DFT results

DFT-r2SCAN run on Mg₂ZnHgSi₄As₈ [Pm] finished: ΔE_mix vs. Ama2 MgHgSi₂As₄ and Ama2 MgZnSi₂As₄ = 2.740 meV per atom